Simulation summary

TPSS gives orthorhombic Ru2SrBaO6 (space group Imm2) an electronic DOS in a window of about ±0.2 eV centered on the Fermi energy of 0.297 states/eV per atom, a spin polarization around the Fermi energy of -70.54 % and a maximum local spin moment of 1.364 Bohr magnetons.

r2SCAN gives rhombohedral NbHfCN (space group R3m) (-3% [1-100] uniaxial strain) an electronic DOS in a window of about ±0.2 eV centered on the Fermi energy of 0.311 states/eV per atom, an average Fermi velocity of 6.810 10⁵ m/s, a strain energy per atom of 15.09 meV per atom and a σ (uniaxial, tension positive) of -14.00 GPa.